crystal; space group; functional; result
Sr3Ga2Si2; Immm; r2SCAN; "perceptual lightness L* 71; CIELAB a* -2; CIELAB b* -2; C* (CIELAB color) 3"
orthorhombic Ba2Al6O11; Pnnm; r2SCAN with spin–orbit coupling; r2SCAN band gap with spin-orbit coupling 4.99 eV
Tl2CdBr4; Pbam; r2SCAN+rVV10; "Bader volume averaged over Tl sites 32.2 Å3; Bader volume averaged over Cd sites 17.3 Å3; Bader volume averaged over Br sites 34.7 Å3"
monoclinic CrF3; C2/m; r2SCAN+U+rVV10; μ_0M_s 0.71 T